Computed values

When a neutral vacancy on the O sublattice in SnVO2 (space group C2/m) (O-rich) is calculated with r²SCAN+U, the unrelaxed formation energy is 5.37 eV and the change of net moment is 0.1 μB. When a neutral vacancy on the Zr sublattice in Zr5GeSb3 (space group P63/mcm) (site 4d at 1/3 2/3 0, Zr-rich) is calculated with DFT-r2SCAN, the unrelaxed formation energy is 1.79 eV and the change of net moment is 0.0 μB. When a neutral vacancy on the C sublattice in Nb3AlC2 (space group P63/mmc) (C-rich) is calculated with DFT-r2SCAN, the unrelaxed formation energy is 1.64 eV and the change of net moment is 0.0 μB. We ran DFT-r2SCAN on a neutral vacancy on the Cu sublattice in Cu2ZnSiS4 (copper zinc silicon sulfide) (space group Pmn21) (Cu-rich) and found that its unrelaxed formation energy is 0.68 eV. We ran DFT-r2SCAN on a neutral Cu vacancy in Cu3Ga2(SeO3)6 (space group P21/c) (site 4e at 0.12 0.12 0.37, Cu-rich) and found that its unrelaxed formation energy is 4.28 eV. When a neutral vacancy on the Ru sublattice in arsenopyrite-type RuSbTe (Ru-rich) is calculated with DFT-r2SCAN, the unrelaxed formation energy is 2.99 eV and the change of net moment is 0.0 μB. When a neutral P vacancy in BaFe2P2 (space group I4/mmm) (P-rich) is calculated with DFT-r2SCAN, the unrelaxed formation energy is 3.86 eV and the change of net moment is 0.0 μB. When a neutral vacancy on the Ca sublattice in pyrochlore Ca2Ru2O7 (Ca-rich) is calculated with DFT-r2SCAN, the unrelaxed formation energy is 9.75 eV and the change of net moment is 2 μB. When a neutral vacancy on the Se sublattice in ordered SiSe0.5S1.5 (space group Cm) (Se-rich) is calculated with r²SCAN+rVV10, the unrelaxed formation energy is 3.22 eV and the change of net moment is 0.0 μB. We ran DFT-r2SCAN on a neutral vacancy on the O sublattice in paramelaconite (Cu4O3) (site 4a at 0 0.75 0.12, O-rich) and found that its unrelaxed formation energy is 3.48 eV and its change of net moment is 0.0 μB. When a neutral Y vacancy in Y5Si3 (space group P63/mcm) (site 4d at 1/3 2/3 0, Y-rich) is calculated with DFT-r2SCAN, the unrelaxed formation energy is 2.98 eV. When a neutral vacancy on the Cr sublattice in CrB4 (chromium tetraboride) (space group Pnnm) (Cr-rich) is calculated with DFT-r2SCAN, the unrelaxed formation energy is 4.77 eV and the change of net moment is 0.0 μB. When a neutral Nb vacancy in NbS3-HP (space group P21/m) (site 2e at 0.34 0.25 0.04, Nb-rich) is calculated with r²SCAN+rVV10, the unrelaxed formation energy is 6.11 eV and the change of net moment is 0.1 μB. We ran DFT-r2SCAN on a neutral vacancy on the O sublattice in Ba4HfTi3O12 (space group I4mm) (site 4b at 0 0.5 0.02, O-rich) (remark: Another defect let the crystal relax to a form that is 4 meV per atom lower, so the crystal is unstable at 0 K, and these numbers are for the undistorted form) and found that its unrelaxed formation energy is 6.48 eV and its change of net moment is 0.0 μB. We ran r²SCAN+rVV10 on a neutral vacancy on the Cu sublattice in Cu2CdSnTe4 (space group I-42m) (Cu-rich) and found that its unrelaxed formation energy is 0.35 eV. We ran DFT-r2SCAN on a neutral vacancy on the Cu sublattice in Cu3Au-type PdCu3 (Cu-rich) and found that its unrelaxed formation energy is 1.28 eV and its change of net moment is 0.0 μB. When a neutral vacancy on the Sc sublattice in Sc4MgPd5 (space group P4/mmm) (site 2g at 0 0 0.4, Sc-rich) is calculated with DFT-r2SCAN, the unrelaxed formation energy is 2.68 eV and the change of net moment is 0.0 μB. When a neutral vacancy on the In sublattice in AgMn2InTe4 (space group I-42m) (In-rich) is calculated with r²SCAN+rVV10, the unrelaxed formation energy is 3.76 eV and the change of net moment is 2.9 μB. When a neutral vacancy on the Ru sublattice in RuPS (space group P21/c) (Ru-rich) is calculated with DFT-r2SCAN, the unrelaxed formation energy is 5.00 eV and the change of net moment is 0.0 μB. We ran DFT-r2SCAN on a neutral Te vacancy in Ca3Zn3Te2O12 (space group Ia-3d) (Te-rich) and found that its unrelaxed formation energy is 14.70 eV and its change of net moment is 2 μB. When a neutral vacancy on the O sublattice in cubic yttria (O-rich) is calculated with DFT-r2SCAN, the unrelaxed formation energy is 7.12 eV and the change of net moment is 0.0 μB. When a neutral vacancy on the Te sublattice in ordered ZnTe0.125Se0.875 (space group F-43m) (Te-rich) is calculated with DFT-r2SCAN, the unrelaxed formation energy is 4.13 eV and the change of net moment is 0.0 μB. When a neutral vacancy on the S sublattice in AgCr2S4 (space group Fd-3m) (S-rich) is calculated with DFT-r2SCAN, the unrelaxed formation energy is 2.12 eV and the change of net moment is 1.1 μB. We ran DFT-r2SCAN on a neutral vacancy on the O sublattice in CuPdP2O7 (space group C2/c) (site 8f at 0.12 0.16 0.4, O-rich) and found that its unrelaxed formation energy is 4.60 eV and its change of net moment is 0.0 μB.